PBEsol gives Fe (space group Im-3m) (in shear on (112) along [11-1], other stresses relaxed) a ΔV/V$_{0}$ at shear strain γ = 21% of 2.5 %.
r²SCAN gives the lithium fluoride LiF (space group Fm-3m) (in tension along [100], other stresses relaxed) a volume strain ε$_{V}$ in tension at ε = 1% of 0.5 %, a volume strain ε$_{V}$ in tension at ε = 2.5% of 1.2 %, a volume strain ε$_{V}$ in tension at ε = 5% of 2.6 % and a volume strain ε$_{V}$ in tension at ε = 7.5% of 4.0 %.